DFT results

Calculations on P substituting for S (site 2 of 3) in Cd6S5Se (space group C222) (1 in 10) with DFT-r2SCAN (remark: doubtful) yield a net spin magnetic moment per cell of 0.407 Bohr magnetons and a largest local magnetic moment (spin contribution) of 0.162 Bohr magnetons.
Calculations on Al_Ge (site 1 of 2) in monoclinic ZrTiGe2O8 (space group P2, No. 3) (1 in every 4 substituted) with DFT (LDA) (remark: doubtful: the moment doesn't fit the electron count, so bands are partly filled on this k-mesh) yield a net spin magnetic moment per cell of 0.547 Bohr magnetons and a largest local magnetic moment (spin contribution) of 0.062 Bohr magnetons.
With DFT-HSE06, we obtain for a neutral Mn vacancy in MnTi2O4 (space group I41/amd) (28-atom cell) (remark: doubtful) a net spin magnetic moment per cell of 9.001 Bohr magnetons and a largest local magnetic moment (spin contribution) of 4.467 Bohr magnetons.
Calculations on Si_Al in MnCu2Al Heusler alloy (space group Fm-3m, No. 225) (25% Si doping) with LDA (VWN) yield a net spin magnetic moment per cell of 13.75 Bohr magnetons and a largest local magnetic moment (spin contribution) of 3.286 Bohr magnetons.
Calculations on Rh_Cd in wurtz-stannite Cu2CdSiS4 (1 in every 4 substituted) with DFT-r2SCAN yield a net spin magnetic moment per cell of 1 Bohr magnetons and a largest local magnetic moment (spin contribution) of 0.679 Bohr magnetons.
Calculations on Ga_Ge in monoclinic SrGeBr4 (space group C2, No. 5) (1 in every 6 substituted) with rVV10 yield a net spin magnetic moment per cell of 1 Bohr magnetons and a largest local magnetic moment (spin contribution) of 0.311 Bohr magnetons.
With PBEsol+D3(BJ), we obtain for Na3Sr3La3O2F16 (space group P1) (far pair) a net spin magnetic moment per cell of 2 Bohr magnetons and a largest local magnetic moment (spin contribution) of 0.709 Bohr magnetons.
With rVV10, we obtain for Te_I (site 2 of 4) in orthorhombic MoI3 (space group Pmmn, No. 59) (1 in every 24 substituted) a net spin magnetic moment per cell of 1 Bohr magnetons.
With PBEsol+U, we obtain for Cr_V in rhombohedral Ba3V2O8 (space group R-3m, No. 166) (1 in every 4 substituted) a net spin magnetic moment per cell of 1 Bohr magnetons and a largest local magnetic moment (spin contribution) of 1.126 Bohr magnetons.
Calculations on Ge substituting for O (site 1 of 3) in Sr2SnO4 (space group P42/ncm) (1 in 16) with SCAN+rVV10 (remark: doubtful: the moment doesn't fit the electron count, so bands are partly filled on this k-mesh) yield a net spin magnetic moment per cell of 1.125 Bohr magnetons and a largest local magnetic moment (spin contribution) of 0.369 Bohr magnetons.
Calculations on Rh_Be in tetragonal BeO (space group P42/mnm, No. 136) (1 in every 16 substituted) with DFT-r2SCAN yield a net spin magnetic moment per cell of 3 Bohr magnetons.
With r2SCAN+D3(BJ), we obtain for Au_Si in orthorhombic MgSiN2 (space group Pna21, No. 33) (25% Au doping) (remark: doubtful: the moment doesn't fit the electron count, so bands are partly filled on this k-mesh) a net spin magnetic moment per cell of 0.504 Bohr magnetons and a largest local magnetic moment (spin contribution) of 0.116 Bohr magnetons.
With DFT-PBEsol, we obtain for neutral As_In (site 7 of 7) in monoclinic In7GaAsSb7 (space group Cm, No. 8) (supercell size: 48 atoms) (remark: doubtful) a net spin magnetic moment per cell of 0.444 Bohr magnetons and a largest local magnetic moment (spin contribution) of 0.053 Bohr magnetons.
With TPSS, we obtain for Se_I in rhombohedral Cs2ScTlI6 (space group R-3, No. 148) (1 in every 18 substituted) a net spin magnetic moment per cell of 1 Bohr magnetons and a largest local magnetic moment (spin contribution) of 0.335 Bohr magnetons.
With DFT-PBEsol, we obtain for neutral Vac_F in matlockite-type CaFCl (+1.2% biaxial strain in the (001) plane, 24-atom supercell) a net spin magnetic moment per cell of 1 Bohr magnetons and a largest local magnetic moment (spin contribution) of 0.045 Bohr magnetons.
Calculations on In substituting for Cu in spinel GeCu2O4 (space group I41/amd) (1 in 8) with DFT-PBEsol (remark: doubtful: it relaxed to a cell whose proportions differ from the given one's by over 8%) yield a net spin magnetic moment per cell of 0.664 Bohr magnetons and a largest local magnetic moment (spin contribution) of 0.573 Bohr magnetons.